r²SCAN gives SnGe₅Si₂ (No. 25) an energy of formation of 0.05 eV/atom.
r²SCAN predicts that RbHg₂AlTe₄ (No. 23) has a transverse speed of sound in a polycrystal of 1.213 km/s and an elastic Debye temperature of 119.2 K.
PET-MAD-S 1.6+D3(BJ) (machine-learned potential) gives SnZnSe2 (P3m1) a volume of 27.5 Å³/atom.
r²SCAN+rVV10 gives Ge₄SeTe₃ (No. 6) (-1.6% uniaxial strain along [100]) a hole mass (harmonic mean over directions) of 0.116 m_e, an energy relative to the unstrained cell of 1.062 meV/atom and a uniaxial stress, positive in tension of -0.741 GPa.
LDA predicts that Cd₃BeSeTe₃ (No. 156) has a hole mass (harmonic mean over directions) of 0.192 m_e.
HSE06 predicts that Sc2PdSb3 (P-4m2) (+0.75% biaxial strain in the (001) plane) has a theoretical band gap of 0.00 eV.
WC gives HfFePd₆ (No. 123) a theoretical band gap of 0.00 eV.
PBEsol predicts that LaY₂RhPd₂Al₃ (No. 38) (+3% uniaxial strain along [001], other dimensions held) has a density of states within about 0.2 eV of the Fermi level of 0.707 states/eV per atom.
r²SCAN predicts that Cd3HfSe2Br6 (P21/c) has a hole mass (harmonic mean over directions) of 1.417 m_e.
r²SCAN predicts that Au9CuAg2 (Cmmm) has an energy of formation of -0.02 eV/atom.
SevenNet-0 (machine-learned potential) predicts that Ni₄B (No. 166) has a lowest optical phonon at the zone centre (negative if imaginary) of 86.45 cm⁻¹.
PBEsol gives Fe₇Pt₃PdNi₃ (No. 99) (on the lattice of Fe7Co3PdNi3) a mean distance to the nearest neighbour of 2.460 Å and a mean distance from the Pt site to its 12 nearest neighbours of 2.572 Å.
MACE-MPA-0 (machine-learned potential) predicts that Y₄SnSbS₂ (No. 10) has a volume of 25.5 Å³/atom.
WC predicts that Ag₂CuPS₄ (No. 121) has a theoretical band gap of 0.69 eV.
AM05 gives BaPb₂Te₃ (No. 164) (+1% biaxial strain in the (0001) plane, other dimensions held) a hole mass (harmonic mean over directions) of 0.308 m_e, an energy relative to the unstrained cell of 1.644 meV/atom and a mean in-plane stress, positive in tension of 0.772 GPa.
PBEsol predicts that Ag3Cd2PO6 (C2/m) (remark: doubtful) has a hole mass (harmonic mean over directions) of 1.475 m_e.